Calculated properties

According to HSE06 hybrid DFT, InAg2BS4 (I-4) has a ΔH_f of -0.4 eV atom⁻¹.
At the r2SCAN meta-GGA level, AlInO2 (R-3m) shows a ΔH_f of -2.4 eV atom⁻¹.
At the r2SCAN meta-GGA level, NiZr2Si (P21/m) shows a ΔH_f of -0.7 eV atom⁻¹.
At the r²SCAN+rVV10 level, AgTmTe2 (P-3m1) shows a ΔH_f of -1.0 eV atom⁻¹.
At the r²SCANh level, ZnY2O4 (C2/m) shows a ΔH_f of -3.2 eV atom⁻¹.
According to r2SCAN meta-GGA, BiCd2O2(AsO4) (Cmc21) has a ΔH_f of -1.4 eV atom⁻¹.
According to r2SCAN meta-GGA, Al4Bi2O9 (Pbam) has a ΔH_f of -2.7 eV atom⁻¹.
According to r²SCAN+rVV10, AlNdSrO4 (I4mm) has a ΔH_f of -3.5 eV atom⁻¹.
At the HSE06 hybrid DFT level, Na2Al2O7B2 (P-31c) shows a ΔH_f of -2.7 eV atom⁻¹.
At the r2SCAN meta-GGA level, Ag5MgCa12 (Immm) shows a ΔH_f of -0.2 eV atom⁻¹.
At the r2SCAN meta-GGA level, Ga3V4 (I4/mmm) shows a ΔH_f of -0.2 eV atom⁻¹.
At the r²SCAN+U level, Ca3Ti5O12 (R-3c) shows a ΔH_f of -3.4 eV atom⁻¹.
According to r2SCAN meta-GGA, SnGaZnSb3 (I-42d) has a ΔH_f of -0.1 eV atom⁻¹.
According to r2SCAN meta-GGA, CoSmGe (Pnma) has a ΔH_f of -0.6 eV atom⁻¹.
According to r2SCAN meta-GGA, B2 AlSc has a ΔH_f of -0.5 eV atom⁻¹.
At the r²SCANh level, Ti2CaBaO6 (P4/mmm) shows a ΔH_f of -3.4 eV atom⁻¹.